First-principles data

Crystal, Space group, Theory, Mean atomic volume [A^3/atom]
Ba2Zn4GaAl3, P-4m2, r²SCAN, 22.4